We ran r2SCAN+rVV10 on ordered GaSb0.5As1.5 (Cmc2_1) and found that its theoretical minimum direct band gap is 1.22 eV.
When Sc3GaO4 (P3) is calculated with r2SCAN meta-GGA, the theoretical electronic band gap is 0.00 eV.
When Al5B3C6 (Cm) is calculated with diffusion Monte Carlo on cohesion (with LDA's fixed nodes, against r2SCAN), the cohesive energy correction ΔE_coh from diffusion quantum Monte Carlo is -0.04 eV per atom.
We ran DFT (PBEsol) on MgTi2VN4 (R-3m) and found that its shear modulus is 176 GPa and its elastic modulus (E) is 431 GPa.
We ran r2SCAN meta-GGA on a (001)-oriented Co4Ge6Mn3 surface (Cmm2) and found that its E_surf is 1.27 J/m².
When AlN (P63/mmc) is calculated with r2SCAN meta-GGA, the density is 4.05 g/cm3, the decomposition energy ΔE_d (compound minus competing phases) is 341 meV/atom and the cohesive energy of the solid is 5.48 eV per atom. In experiments on AlN (P63mc), the cohesive energy is 5.76 eV per atom (heats of formation). In experiments on AlN (point group 6mm, P63mc), the density is 3.26 g/cm³.
We ran r2SCAN meta-GGA on O5RuZn3 (Pmn2_1) and found that its formation energy is -1.46 eV per atom.
When Mg2O5Ta2 (R-3) is calculated with r2SCAN meta-GGA, the formation energy is -2.78 eV per atom.